At the PBE0-D3(BJ)//ωB97X-D3(BJ) level, the gas-phase dissociative ionization e⁻ + GaMe2(NMe2) → GaMe2 + NMe2⁺ (rearranged) + 2 e⁻ (remark: not checked against measurements) shows a thermochemical threshold at 0 K of 9.15 eV. At the r2SCAN-D4//ωB97X-D3(BJ) level, the gas-phase dissociative electron attachment e⁻ + AsMe2(NiPr2) → AsMe2⁻ + NiPr2 (remark: not checked against measurements) shows a thermochemical threshold at 0 K of 1.49 eV.